Simulation summary

C8H4MnO4 (space group P2/c, no. 13)
functional: r2SCAN+rVV10
average QTAIM charge of Mn: 1.63 e
average QTAIM charge of H: 0.06 e
average QTAIM charge of C: 0.41 e
average QTAIM charge of O: -1.30 e

NaLiFe2Cl8 (space group I-4m2)
functional: r2SCAN+U+rVV10
ΔE_hull: 68 meV per atom
D_calc: 2.33 g/cm³